PBEsol predicts that SnSiSe$_4$ (C2, no. 5) (-1.5% (010) biaxial strain) has a volume of 30.0 Å3/atom.

PET-OMAD-S (machine-learned potential) predicts that WMoGe$_2$Si$_2$ (Cm, no. 8) (-1.2% (010) biaxial strain) has a volume of 13.9 Å3/atom.